Calculated properties

amorphous In-Zn oxide (In:Zn = 1:3), O atom (bonded to 4 Zn; to 3 Zn without the defect; 3.65 Å from the defect) at interstitial H (charge +1; as a hydroxyl; nearest metals Zn at 2.3 Å, Zn at 2.5 Å, In at 2.8 Å, In at 2.8 Å and In at 3.0 Å)
functional: HSE06 on r²SCAN geometries
remark: such values missed their lab check; a learned potential made the glass; includes a lasting rearrangement of the glass
electric quadrupole coupling constant C_Q of the O-17 nucleus: 2.45 MHz

Si<sub>3</sub>N<sub>4</sub>/GaN(1-100) interface with a nearby nitrogen vacancy, 3.5 Å into the amorphous Si3N4 from interface 2, at a site bonded to 3 Si
functional: HISS
remark: one site in one model; one charge is only metastable; the same calculation in HSE06 missed its lab check
thermodynamic charge transition level ε(+1/0) referenced to the GaN valence band maximum: 4.07 eV